Simulation summary

At the rev-vdW-DF2 level, a bilayer of GaSe-type Ga2SSe (S-Ga-Ga-Se from the bottom) on GaS in AbbA CaaC stacking (sites lettered from the bottom, anions in capitals, strained to a common lattice) (remark: not checked against measurements; sensitive to the choice of valence shells) shows an energy referenced to the AbbA BccB configuration of 0.25 meV per unit cell and an interlayer gap Δz between the interfacial atomic planes of 3.111 Å.
According to r2SCAN+rVV10, a bilayer of GaSe-type Ga2SSe (S-Ga-Ga-Se from the bottom) on GaSe midway between AbbA BccB and AbbA CaaC stacking (sites lettered from the bottom, anions in capitals, strained to a common lattice) (remark: not checked against measurements) has an energy referenced to the AbbA BccB configuration of 14.99 meV per unit cell, an interlayer gap Δz between the interfacial atomic planes of 3.355 Å and a Δφ (electrostatic potential in vacuum, above minus below) of 214.8 mV.
According to r2SCAN+rVV10, a bilayer of GaSe-type Ga2SeTe (Se-Ga-Ga-Te from the bottom) on GaSe-type Ga2SeTe (Te-Ga-Ga-Se from the bottom) with its upper layer shifted 5/12 of the cell's long diagonal from AbbA AbbA stacking (sites lettered from the bottom, anions in capitals, AbbA BccB is at 1/3) (remark: not checked against measurements) has an energy referenced to the AbbA BccB configuration of 10.11 meV per unit cell, an interlayer gap Δz between the interfacial atomic planes of 3.305 Å and a Δφ (electrostatic potential in vacuum, above minus below) of -6.1 mV.
According to r2SCAN+rVV10, a parallel bilayer of GaSe-type AlSe on GaSe in AbbA CaaC stacking (sites lettered from the bottom, anions in capitals, strained to a common lattice) (remark: not checked against measurements) has an energy referenced to the AbbA BccB configuration of -0.06 meV per unit cell, an interlayer gap Δz between the interfacial atomic planes of 3.342 Å, a Δφ (electrostatic potential in vacuum, above minus below) of 40.8 mV, a rigid-layer shear mode frequency of 13.6 1/cm, an ω_LBM (rigid layers) of 26.3 1/cm and a transferred electron density Δn (bottom layer → top layer) of -1.19 ×10¹² cm⁻².